According to HSE06, an As dangling bond (backed by one As, one Ga and one In) with added OH near the interface of Al2O3 on As-terminated In0.5Ga0.5As(001) (0.9 Å beneath the top (001) surface of In0.5Ga0.5As, As-terminated, in contact with Al2O3, interface 1) (remark: one site in one model; a lower structure may be missing; the passivant doesn't stay bonded at the defect; the defect moves or rebonds away from this site; this method missed its lab check) has a (-1/-2) charge transition level above the VBM of In0.5Ga0.5As of 0.49 eV.